Simulation summary

BiAu₅Mg (P4/mmm) by r²SCAN => R(450 nm) 66 %, R(550 nm) 74 %, R(633 nm) 78 %, R(650 nm) 78 %
KFrF₄ (C2/c) by HSE => calculated bandgap 4.34 eV
Ga₃ZnON₃ (P1) by r²SCAN => B_0 175 GPa
Ni₂Mn₃Si (Fd3̄m) by r²SCAN => stiffness coefficient c11 263 GPa, stiffness coefficient c12 71.9 GPa, stiffness coefficient c44 86.5 GPa